Within HSE06 hybrid DFT, a neutral Pt vacancy (next to 3 Au, 6 Cu and 3 Pt) in Pt3Au2Cu4 (space group C2/m) (36-atom cell) is found to have a D(E) averaged from about 0.4 eV below to about 0.4 eV above E_F of 0.263 states/eV per atom.
A (112̄0) slab of HfZrSbAs (space group P6̄m2) (7.7-Å-thick slab) was studied in PET-OMat-S (machine-learned potential), where its E_surf equals 1.28 J/m^2.
Within DFT-LDA, the (110) surface of InGaSb2 (space group Pmc21) (3.9 Å film) is found to have a VBM depth below vacuum of 5.09 eV.
Within sX-LDA, a (100) slab of Cd₅S₂Se₃ (space group C2) (18.9-Å-thick slab) is found to have a calculated energy band gap of 1.13 eV.
Within DFT (PBEsol), Hg at the Ga position (Hg_{Ga}) (site 4 of 5) in InGa₅As₃Sb₃ (space group Cm) (with 20% mercury) is found to have a calculated occupied-unoccupied gap of 0.000 eV.
Within r2SCAN meta-GGA, Se substituting for I (site 2 of 2) in K2ScTlI6 (space group R3) (1 in 24) is found to have a cell spin magnetic moment of 1 μ_B and a maximum local spin moment of 0.466 μ_B.
AlBNSb (space group P3m1) was studied in r2SCAN meta-GGA, where its mean atomic volume equals 14.5 Å³/atom.
Al₂Rh₂Ni₃Ag (space group P4̄m2) was studied in DFT (PBEsol), where its D(E) averaged from about 0.4 eV below to about 0.4 eV above E_F equals 1.049 states/eV per atom, its DOS spin polarization near E_F equals -23.39 % and its maximum local spin moment equals 0.436 μ_B.
Within DFT-LDA, IrCo₆Ni₅ (space group Immm) is found to have a magnetic moment of 1.13 Bohr magnetons per atom.
A (100) slab of Ba₃IrO₇ (space group P4/mbm) (3.9-Å-thick slab) was studied in HSE06 hybrid DFT, where its magnetic moment equals 0.09 Bohr magnetons per atom.
A (110) slab of V₃W₃N₄ (space group P4mm) (8.2-Å-thick slab) was studied in r2SCAN meta-GGA, where its E_surf equals 1.84 J/m^2.
Within r2SCAN-L, SnPb5SeS5 (space group Pm) (remark: doubtful: it includes the strain energy of another functional's geometry) is found to have an E_f of -0.65 eV atom⁻¹.